DFT results

Calculations on monoclinic Na4P2S6 (C2/m) with the study of doping limits (r2SCAN, against HSE06's band edges) yield an n-type pinning energy below the CBM of 1.00 eV, a VBM-referenced Fermi energy at the hole-doping limit of 0.82 eV and a larger of the doping-limit offsets EC − E_lim(n) and E_lim(p) − EV of 1.00 eV.